| Compound | Symmetry | System | Functional | Remark | Result |
|---|---|---|---|---|---|
| TiSnSe4 | P-3m1 | Sb substituting for Sn, 1 in 6 | r2SCAN+D3(BJ) | - | energy of substitution 0.89 eV |
| ordered Mg₀.₅Cd₀.₅Te | C2/m | (010) face, 8.4 Å thin film | GGA-PBEsol | doubtful: the gap is so narrow that the bands may be crossed or inverted | calculated Eg 0.13 eV |
| TaTi5C4Si2 | P-3m1 | neutral Si vacancy, 48-atom cell | mBEEF | - | DOS within ~0.4 eV of EF 0.361 states/eV per atom |
| ordered Bi₂S₁.₅Te₁.₅ | Cm | - | r2SCAN+D3(BJ) | - | volume 30.2 Å^3/atom |
| ordered In₀.₅Ga₀.₅Se | Pmma | cadmium-on-indium substitution, 1/8 substitution | HSE06+D3(BJ) | doubtful | total spin magnetic moment of the cell 0.500 μB; largest local magnetic moment (spin contribution) 0.086 μB |
| ordered YTe₀.₅Se₀.₅ | R3m | neutral tellurium antisite on the selenium site, supercell size: 28 atoms | HSE | doubtful: the average over energy may be far from the value at the Fermi level itself, and can even change the other way | DOS within ~0.4 eV of EF 0.286 states/eV per atom |
| rock-salt PbPo | - | (001) face, 6.6 Å thin film | LAK | doubtful: it includes the strain energy of another functional's geometry | surface energy γ 0.12 J/m² |
| CuAsO₂ | P1̄ | - | r2SCAN+D3(BJ) | - | volume 13.7 Å^3/atom |
| D019 Ti3Sn | P63/mmc | Ir substituting for Sn, 1 in 6 | r2SCAN+SOC | - | energy of substitution 0.01 eV |
| RbLuO₂ | P6₃/mmc | (112̄0) face, 5.1 Å thin film | r2SCAN+D3(BJ) | - | E_vac − E_CBM 1.15 eV |
| MgSc₂Pd₃ | P4/mmm | - | optB86b-vdW | - | DOS within ~0.4 eV of EF 0.567 states/eV per atom |
| Ti2Pd3 | Cmcm | (100) surface, 14.1 Å film | r²SCAN | - | surface energy γ 1.97 J/m² |
| Pd₅Ni₇ | - | (100)-oriented film, ~12 Å thick ({10-12} of the parent hexagonal lattice), outermost Pd replaced by Pt | HSE | - | magnetization M 0.73 Bohr magnetons per atom |
| ordered Mg₀.₅Zn₀.₅Se | Cm | - | MACE-MPA-0 (machine-learned potential) | - | Debye temperature derived from elastic moduli 256.1 K |
| Mo₃VS₃Se₅ | P3m1 | antimony-on-selenium substitution (site 4 of 5), 1/15 substitution | PBEsol+DMFT | - | maximum PM-phase persistent d-shell moment 0.546 μB; max. instantaneous d moment 1.834 μB |
| TiBi₂FeO₆ | R3 | - | HSE | - | cell parameter a 5.657 Å; cell length c 13.99 Å |